First-principles data

A two-dimensional (2D) nanosheet of hafnium nitride iodide (HfNI) (R-3m) (2 layers) was studied in DFT-LDA, where its computed smallest direct gap equals 2.045 eV.
Within r²SCAN, CuSn4AuBi4 (C2) is found to have an electronic density of states near the Fermi level (within about 0.2 eV) of 0.490 states/eV per atom.